Computed values

(CH3)2NNH2(ads) → N(CH3)2(ads) + NH2(ads) on Br-covered Mo(110), initial Br coverage 5.3 atoms nm⁻², surface cell area 1.12 nm² | harmonic transition-state theory on RPBE//rev-vdW-DF2 (remark: the layer rearranges into a higher form than its reference, and a lower one may exist; any barrier to entering the layer is left out; may be too fast, as any rise to the separated fragments isn't counted) | log10 of the reaction probability per collision from the gas (300 °C, if the layer doesn't block it): -12.7